Calculated properties

Crystal	Symmetry	System	Theory	Result
TiNbCo2Pt2Al2	C222	-	LDA	DOS within ~0.4 eV of E_F 0.812 states/eV per atom; spin polarisation near the Fermi level 4.47 %; maximum site-projected spin moment 0.149 Bohr magnetons
Cs2KI3	P-3m1	(11-20) slab, t_film = 10.5 Å	HSE12s	calculated direct band gap 4.410 eV
β-Ga2Se3	-	Ti_Ga defect (site 2 of 2), site fraction 1/12	PBEsol+DMFT	long-time d-shell moment in the paramagnet (maximum over sites) 0.976 Bohr magnetons; max. instantaneous d moment 1.528 Bohr magnetons
MgScSe2	P-3m1	S_Se defect (next to 3 Mg and 3 Sc), site fraction 1/18	rMS-RPBEl	DOS within ~0.4 eV of E_F 0.342 states/eV per atom
WMo2Ge6	Immm	(0 1 0) slab, t_film = 8.2 Å	HSE06	workfunction 4.50 eV
ordered Ta0.25Nb0.75P	Cm	-	r2SCAN	unit-cell parameter a 11.92 Å; unit-cell parameter b 3.330 Å; unit-cell parameter c 6.671 Å; conventional unit-cell parameter β 106.3 degrees
Hf3Cu2Al7	C2/m	Mn_Cu defect, site fraction 1/6	r2SCAN	ΔE_sub 0.43 eV
Y6PdCu5	Cmmm	-	HSE06	DOS within ~0.4 eV of E_F 0.545 states/eV per atom
AuZn5	P21/m	(010) surface, 4.0 Å film	HSE06	calculated band gap 0.00 eV
BaZn2AlSn	I4mm	-	HSE12+SOC	calculated band gap 0.00 eV
WNi3Zn2	P4/mmm	(1 1 0) slab, t_film = 5.6 Å	HSE12s	DOS within ~0.2 eV of E_F 0.484 states/eV per atom
Ti4Co	I4/m	(1 0 0) slab, t_film = 3.5 Å	PBEsol	DOS within ~0.2 eV of E_F 1.268 states/eV per atom